DFT results

HISS+SOC run on BiSb3Se6 (No. 11) finished: computed band gap = 0.69 eV
PBEsol run on CdZn4Te5 (I-4), (100) surface, 19.4 Å film finished: ionization potential = 5.25 eV
HSE06 run on VNbO4 (0 0 1) surface (No. 13), 7.5 Å thin film finished: largest spin moment on one atom = 1.623 μB
HSE06 run on In7P4As3 (No. 160), substitutional zinc on the indium site (ZnIn) (site 1 of 7), on 1 of 21 sublattice sites finished: computed widest gap near the Fermi level = 0.743 eV, computed gap between filled and empty levels = 0.000 eV
LDA run on arsenopyrite-type IrN2, substitutional antimony on the iridium site (SbIr), on 1 of 16 sublattice sites (remark: doubtful: it includes the strain energy of another functional's geometry) finished: substitution energy = 1.75 eV
LDA run on CsAuS (0 1 0) surface (No. 63), 8.4 Å thin film finished: surface energy = 0.29 J/m²
HSE12s run on Ta5Cu4Ge4 (I4/m), (101) surface, 10.3 Å film finished: density of states within about 0.2 eV of the Fermi level = 0.343 states/eV per atom
HSE06 run on MgAuIn (1 1 0) surface (No. 216), 4.5 Å thin film finished: work function = 3.88 eV
r2SCAN run on Rb6Zn3PTe5 (No. 1), intermediate pair configuration finished: net spin moment of the cell = 2 μB, largest spin moment on one atom = 0.455 μB, interaction energy of the pair (negative for attraction) = -0.013 eV
PBEsol run on SrNi2Si2N (1 0 0) surface (No. 139), 3.8 Å thin film finished: density of states within about 0.2 eV of the Fermi level = 0.549 states/eV per atom
r²SCAN+D3(BJ) run on Nb5Se2 (No. 139), sheet, layer number N = 1 finished: cleavage energy = 0.74 J/m²
PBEsol run on alpha-Li2O, substitutional rhenium on the lithium site (ReLi), on 1 of 32 sublattice sites (remark: doubtful) finished: largest spin moment on one atom = 1.742 μB